Computed values

Task: estimate the ωB97M-V//ωB97X-D3(BJ) result for gaseous IrMe (name: methyliridium).
Answer: Ir 6s contribution to the hole orbital after ionisation without geometry relaxation 58 %, Ir 5d contribution to the hole orbital after ionisation without geometry relaxation 34 %, C 2p contribution to the hole orbital after ionisation without geometry relaxation 8 % and root-mean-square radius of the orbital emptied on vertical ionisation 1.6 Å